## Sr₂EuSbO₆ [P2₁/c, monoclinic]
r2SCAN and HSE06 results
frequency ω of the strongest infrared-active mode: 351 cm-1
IR intensity of the most intense mode: 1021 km/mol
summed IR intensity ΣI_IR: 7961 km/mol
highest longitudinal-optic (LO) polar mode frequency: 706 cm-1

## LiSm₂OsO₆ [P2₁/c, monoclinic]
r2SCAN and HSE06 results
frequency ω of the strongest infrared-active mode: 309 cm-1
IR intensity of the most intense mode: 1022 km/mol
summed IR intensity ΣI_IR: 8926 km/mol
highest longitudinal-optic (LO) polar mode frequency: 701 cm-1

## La₃AgSiS₇ [P6₃, hexagonal]
r2SCAN results
frequency ω of the strongest infrared-active mode: 489 cm-1
IR intensity of the most intense mode: 1049 km/mol
summed IR intensity ΣI_IR: 5616 km/mol
highest longitudinal-optic (LO) polar mode frequency: 560 cm-1

## Sr3YRhO6 [R-3c]
r2SCAN results
frequency ω of the strongest infrared-active mode: 400 cm-1
IR intensity of the most intense mode: 1577 km/mol
summed IR intensity ΣI_IR: 6640 km/mol
highest longitudinal-optic (LO) polar mode frequency: 600 cm-1

## ammonium beryllium borate fluoride [R3, rhombohedral]
r2SCAN+rVV10 and r2SCAN results
frequency ω of the strongest infrared-active mode: 1303 cm-1
IR intensity of the most intense mode: 2126 km/mol
summed IR intensity ΣI_IR: 8971 km/mol
highest longitudinal-optic (LO) polar mode frequency: 3562 cm-1

## B₂CS [I4̄2d, tetragonal]
r2SCAN results
frequency ω of the strongest infrared-active mode: 967 cm-1
IR intensity of the most intense mode: 1226 km/mol
summed IR intensity ΣI_IR: 2424 km/mol
highest longitudinal-optic (LO) polar mode frequency: 1064 cm-1

## SrZnSnSe₄ [Ama2, orthorhombic]
r2SCAN+rVV10 and r2SCAN results
frequency ω of the strongest infrared-active mode: 235 cm-1
IR intensity of the most intense mode: 226 km/mol
summed IR intensity ΣI_IR: 1212 km/mol
highest longitudinal-optic (LO) polar mode frequency: 274 cm-1

## AgV(SO₄)₂ [R3̄, rhombohedral]
r2SCAN+U and HSE06 results
frequency ω of the strongest infrared-active mode: 1015 cm-1
IR intensity of the most intense mode: 5199 km/mol
summed IR intensity ΣI_IR: 10040 km/mol
highest longitudinal-optic (LO) polar mode frequency: 1267 cm-1